{"formula": "(11-20) trigonal ordered GaP₀.₅As₀.₅ surface", "sg": "P3m1", "case": "5.9 Å thick film", "xc": "HSE06@PBE", "E_vac − E_CBM [eV]": 4.31}
{"formula": "SrCaTi2O6", "sg": "I-42m", "case": "(100) surface, 10.9 Å film", "xc": "PBE0", "E_vac − E_CBM [eV]": 2.75}
{"formula": "L12 lanthanum tristannide", "sg": "Pm-3m", "case": "point defect Sr_La, 1/8 substitution", "xc": "r²SCAN", "substitution energy E_sub [eV]": 0.85}
{"formula": "monoclinic Nb₂LiNaBr₁₂", "sg": "Pc", "case": "ultrathin sheet, thickness 1 layer", "xc": "HSE06@PBE", "computed band gap [eV]": 2.87}
{"formula": "D019 Ti3Sn", "sg": "P63/mmc", "case": "(0001) surface, 7.1 Å film", "xc": "PBE", "nearest-neighbor distance averaged over all atoms [Å]": 2.869, "vertical distance between the film's topmost and bottommost nuclei [Å]": 5.277, "shortest nearest-neighbor distance [Å]": 2.847}
{"formula": "monoclinic Te₅Se", "sg": "P2", "case": "point defect Bi_Te (site 3 of 3), 1/20 substitution", "xc": "PBE", "unit-cell edge length a [Å]": 5.785, "cell length b [Å]": 4.537, "length of lattice vector c [Å]": 7.670, "mean distance between the dopant and its 2 nearest neighbours [Å]": 3.006, "relative change in volume per atom [%]": 0.063}
{"formula": "(110) face-centered cubic cobalt metal surface", "case": "8.7 Å thick film", "xc": "PBE", "nearest-neighbor distance averaged over all atoms [Å]": 2.391, "vertical distance between the film's topmost and bottommost nuclei [Å]": 7.218, "shortest nearest-neighbor distance [Å]": 2.359}
{"formula": "monoclinic Si₂GeN₄", "sg": "P2₁/m", "case": "point defect S_N (site 4 of 4), 1/16 substitution", "xc": "PBE+D3(BJ)", "M_tot per cell [μ_B]": 0.996, "highest spin moment of any atom [μ_B]": 0.361}